DFT results

GaS in R3m, +3% biaxial strain in the (0001) plane / DFT-LDA / energy relative to the unstrained cell: 15.26 meV/atom / mean in-plane stress, positive in tension: 3.913 GPa
GeSi7 in P3m1, #156, -1% isotropic strain within the (10-10) plane / GFN1-xTB (tight binding) / energy relative to the unstrained cell: 2.388 meV/atom / mean in-plane stress, positive in tension: -1.738 GPa